Computed values

At the DFT-r2SCAN level, an O vacancy near the interface of amorphous Al2O3 on amorphous SiO2 (1.2 Å into the amorphous Al2O3 from interface 1) (remark: one site in one model; shallow levels aren't counted; the defect moves or rebonds away from this site; includes a wider rearrangement of the stack; a lower structure may be missing) shows an equilibrium defect charge in the n-type limit, EF = EC of amorphous Al2O3 of -2 e.